DFT results

* monoclinic MgHg3RhNi (No. 12): PET-OMat-S (machine-learned potential) GH 37.73 GPa, E_VRH 97.89 GPa, highest Γ-point phonon frequency of the simulation cell 285.9 cm^-1, mixing enthalpy with respect to I422 Mg4RhNi and I422 Hg4RhNi -43.07 meV atom⁻¹, νH 0.297, longitudinal wave velocity of the polycrystalline aggregate 3.525 km/s
* triclinic Y2In2SeS5 (No. 1): SevenNet-0 (machine-learned potential) GH 16.87 GPa, E_VRH 46.64 GPa, highest Γ-point phonon frequency of the simulation cell 296.0 cm^-1, mixing enthalpy with respect to R3c YInSe3 and R3c YInS3 4.044 meV atom⁻¹, νH 0.382, longitudinal wave velocity of the polycrystalline aggregate 4.540 km/s
* monoclinic Cs2Te5 (No. 12): PET-OMAD-S (machine-learned potential) GH 8.21 GPa, E_VRH 21.19 GPa, νH 0.291, longitudinal wave velocity of the polycrystalline aggregate 2.273 km/s, transverse sound velocity vt of the polycrystalline aggregate 1.233 km/s, Debye temperature from elastic constants 120.0 K
* In5N4As (I-4m2): PET-OMAD-S (machine-learned potential) GH 32.41 GPa, E_VRH 88.37 GPa, C11 151.0 GPa, C12 76.38 GPa, C13 95.10 GPa, C33 134.4 GPa
* monoclinic Mo2TiSe6 (No. 12): rVV10 GH 22.81 GPa, E_VRH 58.04 GPa, νH 0.272
* tetragonal CaCuRuGe2 (No. 119): MACE-MPA-0 (machine-learned potential) GH 37.24 GPa, E_VRH 97.97 GPa, C11 130.7 GPa, C12 49.80 GPa, C13 76.77 GPa, C33 133.7 GPa
* monoclinic AuCuZn4 (No. 12): PET-OMat-S (machine-learned potential) GH 23.02 GPa, E_VRH 64.07 GPa, νH 0.392, longitudinal wave velocity of the polycrystalline aggregate 3.625 km/s, transverse sound velocity vt of the polycrystalline aggregate 1.530 km/s, Debye temperature from elastic constants 210.3 K
* orthorhombic In2PdClBr3 (No. 38): DFT (PBEsol) GH 7.79 GPa, E_VRH 19.88 GPa, νH 0.276, longitudinal wave velocity of the polycrystalline aggregate 2.324 km/s, transverse sound velocity vt of the polycrystalline aggregate 1.293 km/s, Debye temperature from elastic constants 136.3 K
* Ta2WNb2C5 (P3m1): PET-OMat-S (machine-learned potential) GH 134.1 GPa, E_VRH 348.8 GPa, C11 489.1 GPa, C12 186.1 GPa, C13 157.2 GPa, C33 660.2 GPa
* orthorhombic CaLaSi2 (No. 38): PET-OMat-S (machine-learned potential) GH 37.32 GPa, E_VRH 92.65 GPa, νH 0.241, longitudinal wave velocity of the polycrystalline aggregate 5.267 km/s, transverse sound velocity vt of the polycrystalline aggregate 3.076 km/s, Debye temperature from elastic constants 348.5 K
* monoclinic Ga2Al3O8 (No. 12): SevenNet-0 (machine-learned potential) GH 69.04 GPa, E_VRH 181.2 GPa, νH 0.312, longitudinal wave velocity of the polycrystalline aggregate 7.581 km/s, transverse sound velocity vt of the polycrystalline aggregate 3.961 km/s, Debye temperature from elastic constants 610.1 K
* orthorhombic MgMn3STe3 (No. 38): DFT (PBEsol) (remark: not the ground state) GH 12.29 GPa, E_VRH 33.78 GPa, largest atomic spin magnetic moment 4.376 Bohr magnetons, νH 0.374, longitudinal wave velocity of the polycrystalline aggregate 3.725 km/s, transverse sound velocity vt of the polycrystalline aggregate 1.669 km/s
* cubic MgHfF6 (No. 225): DFT-LDA GH 41.64 GPa, E_VRH 108.4 GPa, C11 227.7 GPa, C12 22.54 GPa, C44 20.39 GPa
* tetragonal SrCuIrGe2 (No. 119): PET-OMat-S (machine-learned potential) GH 30.90 GPa, E_VRH 81.11 GPa, C11 127.5 GPa, C12 34.46 GPa, C13 58.34 GPa, C33 92.88 GPa
* cubic Y3ScPt4Sb4 (No. 215): DFT-LDA GH 56.91 GPa, E_VRH 147.6 GPa, highest Γ-point phonon frequency of the simulation cell 237.4 cm^-1, mixing enthalpy with respect to F-43m YPtSb and F-43m ScPtSb 6.824 meV atom⁻¹, νH 0.297, longitudinal wave velocity of the polycrystalline aggregate 4.454 km/s
* tetragonal MgGa2SnN4 (No. 121): PET-OMAD-S (machine-learned potential) GH 76.21 GPa, E_VRH 195.8 GPa, C11 208.2 GPa, C12 120.6 GPa, C13 121.5 GPa, C33 219.4 GPa
* tetragonal Mg2ScGe (No. 123): PET-OMat-S (machine-learned potential) GH 43.66 GPa, E_VRH 105.0 GPa, C11 111.5 GPa, C12 43.89 GPa, C13 29.39 GPa, C33 102.9 GPa
* Rb2PdTeSe (Imm2): PET-OMat-S (machine-learned potential) GH 9.61 GPa, E_VRH 25.32 GPa, νH 0.317, longitudinal wave velocity of the polycrystalline aggregate 2.736 km/s, transverse sound velocity vt of the polycrystalline aggregate 1.415 km/s, Debye temperature from elastic constants 146.3 K
* monoclinic Ca3Cd6BiSb2 (No. 12): PET-OMat-S (machine-learned potential) GH 17.06 GPa, E_VRH 44.73 GPa, νH 0.311, longitudinal wave velocity of the polycrystalline aggregate 3.074 km/s, transverse sound velocity vt of the polycrystalline aggregate 1.611 km/s, Debye temperature from elastic constants 180.5 K
* cubic Sr2CdTeO6 (No. 225): MACE-MPA-0 (machine-learned potential) GH 37.38 GPa, E_VRH 100.6 GPa, C11 198.4 GPa, C12 63.33 GPa, C44 24.59 GPa, νH 0.345
* monoclinic Cd3Hg3Se2TeS3 (No. 8): PET-OMAD-S (machine-learned potential) GH 14.06 GPa, E_VRH 38.68 GPa, highest Γ-point phonon frequency of the simulation cell 267.9 cm^-1, mixing enthalpy with respect to Cm Cd3Hg3Se2Te4 and Cm Cd3Hg3Se2S4 15.87 meV atom⁻¹, νH 0.375, longitudinal wave velocity of the polycrystalline aggregate 3.261 km/s
* tetragonal MoRu2Ni (No. 123): MACE-MPA-0 (machine-learned potential) GH 127.9 GPa, E_VRH 334.3 GPa, C11 434.0 GPa, C12 209.6 GPa, C13 233.3 GPa, C33 376.4 GPa
* trigonal Ti3VC2Sb2 (No. 156): PET-OMAD-S (machine-learned potential) GH 80.65 GPa, E_VRH 205.2 GPa, C11 241.3 GPa, C12 107.3 GPa, C13 98.40 GPa, C33 260.0 GPa
* tetragonal Ca3GaN3 (No. 123): PET-MAD-S 1.6 (machine-learned potential) GH 38.30 GPa, E_VRH 98.54 GPa, C11 138.3 GPa, C12 35.59 GPa, C13 47.51 GPa, C33 156.9 GPa